Computed values

Compound & Case & Method & Remark & Arrhenius activation energy for product desorption into the gas phase at 250 °C [eV] & log10 k$_{des}$ (k$_{des}$ in s⁻¹) for the gaseous product at 250 °C \\
\hline
a-SiO$_2$ with a surface OH coverage of 4.1 per nm² & reaction OH* + MeSH → SMe* + H2O (MeSH = methanethiol), 1.45 nm² slab cell, gas phase at 10 Pa & transition-state theory on HSE06-D3(BJ)//r2SCAN+rVV10 & not checked against measurements; one patch of a glass that a learned potential made; the reference surface relaxed to a lower form; the slab has a lower form & 0.27 & 12.5 \\